Simulation summary

formula, space group, theory, modulus of rigidity [GPa], modulus of elasticity in tension [GPa], measured
tetragonal scandium bismuth selenide (Sc5Bi4Se), I4/mmm, r²SCAN, 39, 97, -
rhombohedral Li2BaPt intermetallic, R3m, r²SCAN, 14, 37, -
orthorhombic SrGe2O5, Cmce, r²SCAN, 67, 169, -
monoclinic lithium lanthanum manganese oxide (LiLa3MnO7), P2_1/m, r²SCAN, 78, 195, -
tetragonal erbium nickel phosphide (ErNi2P2), I4/mmm, r2SCAN+rVV10, 95, 241, -
L21 LaCu2In, -, r²SCAN, 24, 65, -
calcite-type aluminum orthoborate, -, r2SCAN+rVV10, 156, 381, -
tetragonal KLiSn intermetallic, I4/mmm, r²SCAN, 11, 27, -
ZrSiTe, P4/nmm, r2SCAN+rVV10, 44, 103, -
SrPt2, Fd-3m, r2SCAN+rVV10, 59, 155, -
monoclinic aluminum vanadium oxide (AlV3O9), C2/c, r2SCAN+rVV10, 34, 82, -
orthorhombic PrSi (praseodymium monosilicide), Pnma, r²SCAN, 54, 132, -
rhombohedral Lu2GeI2, R-3m, r²SCAN, 13, 32, -
cubic strontium neodymium oxide (SrNd2O4), Fd-3m, r²SCAN, 37, 100, -
hexagonal LuCo3Be2 intermetallic, P6/mmm, r²SCAN, 70, 181, -
Cd2GeSiAs4, I-4, r2SCAN+rVV10, 32, 84, -
Th3OsPt2, Pnma, r²SCAN, 37, 100, -
hexagonal zirconium silver antimonide (Zr5AgSb3), P6_3/mcm, r²SCAN, 65, 166, -
B2 YIr, Pm-3m, r²SCAN, 46, 124, -
ZrTaB4, P6/mmm, r²SCAN, 230, 541, -
orthorhombic YPt2Au3 intermetallic, Imm2, r²SCAN, 52, 140, -
monoclinic zirconium dioxide, P2_1/c, r²SCAN, 91.6, 237, "shear modulus 96.5 GPa (monoclinic), Young's modulus 240 GPa (monoclinic, ceramic)"
orthorhombic potassium copper tantalum sulfide (KCu2TaS4), Ama2, r²SCAN, 11, 28, -
tetragonal iron rhodium germanide (Fe6RhGe), P4/mmm, r²SCAN, 62, 165, -